[SevenNet-l3i5 (machine-learned potential)] Hf₃Ge₂SiN₈ (C2/m): ΔEf = -0.82 eV per atom
[DFT (PBE)] Mg₅Al₃ (Amm2): lattice constant a = 5.019 Å, b = 6.100 Å, lattice constant c = 10.53 Å
[r2SCAN meta-GGA] ordered Ta₀.₅Nb₀.₅P (Imm2): lattice constant a = 3.324 Å, b = 3.336 Å, lattice constant c = 11.43 Å
[DFT-LDA] Ga₂AlAs₃ (Imm2), (100) surface, d_slab = 8.0 Å (remark: doubtful: it includes the strain energy of another functional's geometry): specific surface energy = 0.82 J m⁻²